DFT results

crystal & case & method & remark & result \\
\hline
α-cristobalite SiO$_{2}$(101) surface with 4.9 single silanol groups per nm² & band of the O-H stretch of OH bonded to Si (the lower in wavenumber of 2 such; one mode per cell) at the reacting site after the step O-Hf(C5H5)(NMe2)2* → O-HfH(C5H5)(NMe2)* + MeN=CH2 (earlier: HfCp(NMe2)3 binds at O-H and loses NMe2 as HNMe2), 1.6 nm² cell & GGA-PBEsol & not checked against measurements; the product may have lower forms; rough, from few k-points & sum of the two in-plane components of the infrared intensity per cell 850 km/mol \\
hydroxylated monoclinic HfO2(-111), with 2.3 terminal OH and 2.3 bridging OH per nm² & band of the bend of OH bonded to two Hf (the 2nd highest in wavenumber of 4 such; one mode per cell) at the reacting site after the step O-H* + WF6 → O-WF5* + HF, 1.3 nm² cell & r²SCAN+rVV10 & not checked against measurements; the product may have lower forms & integrated IR absorption intensity per cell, polarised along the surface normal 2.1 km/mol \\
β-Si$_{3}$N$_{4}$(0001) functionalized with NH$_{2}$ at 6.0/nm² and NH at 6.0/nm² & band of the rock of NH2 bonded to Si (2 modes per cell) at the reacting site before the step N-H* + SiMe3Cl → N-SiMe2Cl* + CH4, 1.5 nm² cell & rev-vdW-DF2 & not checked against measurements; less sure, as it couples to atoms that were held & integrated IR absorption intensity per cell, polarised along the surface normal 2.9 km/mol \\
H-covered Si(001)-2×1 & band of the scissor of SiH2 bonded to two Si (one mode per cell) at the reacting site before the step H* + H* → H2(g) (with both atoms from the first of two neighbouring top atoms that aren't dimerised (SiH-H and GeH-H); each site atom also has an outer H), 2.4 nm² cell & r²SCAN+rVV10 & not checked against measurements; this method's intensities are noisy on Si and Ge, and weak ones by twofold or more & integrated IR absorption intensity per cell, polarised along the surface normal 14 km/mol \\
Ge(100)-(2×1), with one OH and one H on each dimer, and every OH on the same side of the row & band of the antisymmetric N-C stretch of CH3 bonded to N (mixed with the skeletal bend at Hf bonded to three N and O; 3 modes per cell) at the reacting site after the step O-H* + Hf(NMe2)4 → O-Hf(NMe2)3* + HNMe2, 1.3 nm² cell & r²SCAN+rVV10 & not checked against measurements; this method's intensities are noisy on Si and Ge, and weak ones by twofold or more; the product may have lower forms & integrated IR absorption intensity per cell, polarised along the surface normal 69 km/mol \\
(0001) surface of AlN with three quarters of the outermost aluminum atoms bonded to NH$_{2}$ and the remainder to NH$_{3}$ & band of the N-H stretch of hydrogen-bonded NH2 bonded to Al (3 modes per cell), 1.0 nm² cell & GGA-PBEsol & not checked against measurements; the slab has an unscreened polarization field & integrated IR absorption intensity per cell, polarised along the surface normal 0.1 km/mol \\
clean GaN(10-10) & band of the torsion of OH bonded to Ga (one mode per cell) at the reacting site after the step H2O(g) → OH* + H* (at two bonded surface atoms (bare Ga and bare N)), 1.3 nm² cell & GGA-PBEsol & not checked against measurements; the product may have lower forms & integrated IR absorption intensity per cell, polarised along the surface normal 0.0 km/mol \\
hydroxylated α-Al$_{2}$O$_{3}$(0001) with a bridging OH density of 15.3 nm⁻² & band of the bend of OH bonded to two Al (the 3rd highest in wavenumber of 3 such; one mode per cell) at the reacting site before the step O-H* + HfI4 → O-HfI3* + HI, 1.4 nm² cell & GGA-PBEsol & not checked against measurements; less sure, as it couples to atoms that were held; rough, from few k-points & sum of the two in-plane components of the infrared intensity per cell 670 km/mol \\
clean Si0.25Ge0.75(001)-2×1 & band of the Si-H stretch of SiH3 bonded to Si (one mode per cell) at the reacting site after the step SiH4(g) → SiH3* + H* (at the two atoms of one dimer (bare Si and bare Si)), 2.5 nm² cell & rev-vdW-DF2 & not checked against measurements; the product may have lower forms & integrated IR absorption intensity per cell, polarised along the surface normal 24 km/mol \\
hydroxyl-bearing (111) face of In$_{2}$O$_{3}$ (bixbyite structure) with 3.4 OH per nm² in bridging sites & band of the Mo-Cl stretch of Cl bonded to Mo (mixed with the skeletal bend at Mo bonded to Cl and three O; one mode per cell) at the reacting site after the step O-H* + MoO2Cl2 → O-MoO2Cl* + HCl, 1.8 nm² cell & GGA-PBEsol & not checked against measurements; noisy force constants; the product may have lower forms; rough, from few k-points & sum of the two in-plane components of the infrared intensity per cell 2.0 km/mol \\
clean Si0.5Ge0.5(001)-2×1 & band of the symmetric Si-H stretch of SiH3 bonded to Si (one mode per cell) at the reacting site after the step SiH4(g) → SiH3* + H* (at the two atoms of one dimer (bare Si and bare Si)), 2.5 nm² cell & r²SCAN+rVV10 & not checked against measurements; this method's intensities are noisy on Si and Ge, and weak ones by twofold or more; the product may have lower forms & integrated IR absorption intensity per cell, polarised along the surface normal 9.3 km/mol \\
bare Cu(111) & band of the skeletal bend at NH bonded to C and two Cu (mixed with the bend of NH bonded to C and two Cu; one mode per cell) at the reacting site after the step aniline → NHPh* + H* (aniline dissociates at a bond to H), 0.9 nm² cell & rev-vdW-DF2 & not checked against measurements; the product may have lower forms & integrated IR absorption intensity per cell, polarised along the surface normal 1.6 km/mol \\